Nb5MoC3N3 (P3m1) | DFT-r2SCAN | N(E) within ~0.4 eV of E_F 0.367 states/eV per atom
Sc4Rh2PtGa (R-3m), neutral Ga vacancy, 32-atom cell | vdW-DF-cx | N(E) within ~0.4 eV of E_F 0.584 states/eV per atom
Hf₃Ta₂NbC₆ (P-3m1), Ti substitutional on Hf (site 2 of 2), 1-in-9 replacement | vdW-DF2 | N(E) within ~0.4 eV of E_F 0.308 states/eV per atom
BaYCu₂Ge₂ (P-3m1), neutral Cu on the Ge site, supercell size: 24 atoms | DFT-r2SCAN | N(E) within ~0.4 eV of E_F 0.426 states/eV per atom